DFT results

trigonal BaCa2Sb2 (space group P-3m1) was studied in PBEsol, where its computed VBM–CBM gap equals 1.36 eV.
The (001) face of orthorhombic W2MoSi6 (space group C222) (13.3 Å film) was studied in HSEsol, where its computed VBM–CBM gap equals 0.00 eV.